When the reaction Ga* + 3 F* + 3 C2H6(g) → Ga(C2H5)3(g) + 3 HF(g) at the added Ga atom (originally bonded to 6 F) on GaF3(01-12) with one added GaF3 unit (2.01 nm² cell) is calculated with ωB97M-V//r2SCAN+rVV10 (remark: r2SCAN+rVV10 missed its lab check on which materials etch), the overall reaction energy per atom removed is 5.80 eV.
We ran ωB97M-V//r2SCAN+rVV10 on the reaction Hf* + 4 F* + 2 CH3COOH(g) → Hf vacancy + HfF2(CH3COO)2(g) + 2 HF(g) at a top Hf atom (originally bonded to 6 F; already out on the surface, 6.3 Å from its lattice site) on F-covered monoclinic HfO₂(1̄11), 18.3 F atoms/nm² (for a reconstructed variant of the surface, lateral cell area 1.31 nm²) (remark: r2SCAN+rVV10 missed its lab check on which materials etch; the surface has many rebuilt forms, and lower ones may exist; the surface is metastable, as it has a lower form) and found that its overall reaction energy per atom removed is 2.59 eV.
When the reaction Mg* + 2 F* + 2 N2H4(g) → Mg vacancy + MgF2(N2H4)2(g) at a top Mg atom (originally bonded to 5 F) on (110) surface of MgF₂ (cell area 1.58 nm²) is calculated with HSE06-D3(BJ)//r2SCAN+rVV10 (remark: not checked against measurements), the overall reaction energy per atom removed is 3.38 eV.
When the etch reaction ScF3(s) + 2 H2O(g) → ScF(OH)2(g) + 2 HF(g) of ScF₃ in its bulk form (Pm-3m) is calculated with ωB97M-V//r2SCAN+rVV10 (remark: only r2SCAN+rVV10 has a lab check's verdict), the overall reaction energy per atom removed is 4.93 eV.
We ran RPBE//r2SCAN+rVV10 on the reaction Al* + 3 F* + 2 SiH4(g) → Al vacancy + AlH2F(g) + 2 SiH3F(g) at a top Al atom (originally bonded to 6 F) on α-AlF₃(011̄2), six-coordinated site (cell area 1.92 nm²) (remark: r2SCAN+rVV10 missed its lab check on which materials etch) and found that its overall reaction energy per atom removed is 4.46 eV.
We ran RPBE//r2SCAN+rVV10 on the reaction Mn* + 2 Cl* + 2 C2H6(g) → Mn vacancy + Mn(C2H5)2(g) + 2 HCl(g) at a top Mn atom (originally bonded to 5 Cl) on MnCl2(10-14) (1.58 nm² cell) (remark: r2SCAN+rVV10 missed its lab check on which materials etch) and found that its overall reaction energy per atom removed is 5.59 eV.
We ran HSE06-D3(BJ)//r2SCAN+rVV10 on the reaction Zn* + 2 F* + N2H4(g) → Zn vacancy + ZnF2(N2H4)(g) at a top Zn atom (originally bonded to 5 F) on ZnF2(110) (1.65 nm² cell) (remark: not checked against measurements) and found that its overall reaction energy per atom removed is 2.56 eV.
When the reaction Al* + 3 F* + CH3SH(g) → Al vacancy + AlF2(SCH3)(g) + HF(g) at a top Al atom (originally bonded to 3 F and 3 O) on fluorinated α-Al₂O₃(0001) with 10.2 F/nm² (for a reconstructed variant of the surface, lateral cell area 1.37 nm²) is calculated with ωB97M-V//r2SCAN+rVV10 (remark: r2SCAN+rVV10 missed its lab check on which materials etch; the surface has many rebuilt forms, and lower ones may exist), the overall reaction energy per atom removed is 5.38 eV.
When the reaction Mg* + 2 CH3SH(g) → Mg vacancy holding 2 H + Mg(SCH3)2(g) at a top Mg atom (originally bonded to 5 O) on adsorbate-free MgO(100) (cell area 1.41 nm²) is calculated with HSE06-D3(BJ)//r2SCAN+rVV10 (remark: r2SCAN+rVV10 missed its lab check on which materials etch), the overall reaction energy per atom removed is 3.01 eV.
When the etch reaction CoO(s) + 2 Hacnac(g) → Co(acnac)2(g) + H2O(g) (acnac = 4-iminopent-2-en-2-olate) of bulk CoO (Fm-3m) is calculated with RPBE//r2SCAN+rVV10 (remark: only r2SCAN+rVV10 has a lab check's verdict; another spin state is close in energy), the overall reaction energy per atom removed is -0.91 eV.
When the etch reaction TiO2(s) + 4 iPrOH(g) → Ti(OiPr)4(g) + 2 H2O(g) of bulk TiO2 (P42/mnm) is calculated with HSE06-D3(BJ)//r2SCAN+rVV10 (remark: only r2SCAN+rVV10 has a lab check's verdict), the overall reaction energy per atom removed is 0.90 eV.
We ran rev-vdW-DF2//r2SCAN+rVV10 on the reaction Ca* + 2 F* + Zn(C2H5)2(g) → Ca vacancy + CaF(C2H5)(g) + ZnF(C2H5)(g) at a top Ca atom (originally bonded to 7 F) on (111) surface of CaF₂ (cell area 1.52 nm²) (remark: r2SCAN+rVV10 missed its lab check on which materials etch) and found that its overall reaction energy per atom removed is 7.53 eV.
When the reaction Fe* + 3 Hhfac(g) → Fe vacancy holding 3 H + Fe(hfac)3(g) at a top Fe atom (originally bonded to 5 O) on bare α-Fe2O3(01-12) (1.35 nm² cell) is calculated with r2SCAN+rVV10 (remark: this method missed its lab check on which materials etch; another spin state is close in energy), the overall reaction energy per atom removed is -1.91 eV.
We ran r2SCAN+rVV10 on the etch reaction ZrF4(s) + N2H4(g) → ZrF4(N2H4)(g) of ZrF₄ in its bulk form (C2/c) and found that its overall reaction energy per atom removed is 1.48 eV.
When the reaction Pb* + 2 F* + NH3(g) → Pb vacancy + PbF2(NH3)(g) at a top Pb atom (originally bonded to 7 F) on β-PbF₂(111) surface (cell area 1.35 nm²) is calculated with rev-vdW-DF2//r2SCAN+rVV10 (remark: not checked against measurements; the vacancy's form may be peculiar to r2SCAN+rVV10), the overall reaction energy per atom removed is 2.44 eV.